| Formula | Symmetry | Case | Method | Calculated band gap [eV] |
|---|---|---|---|---|
| Ni4PdCo | C2/m | - | PBEsol+DMFT | 0.00 |
| PtSSe | Cm | sheet, 2 layers | HISS | 1.59 |
| CuHf2Si4 | Cmcm | (001) facet, 9.1 Å film | LDA | 0.00 |
| IrTi2Si2 | C2/m | (010) facet, 5.8 Å film | HSE06 | 0.00 |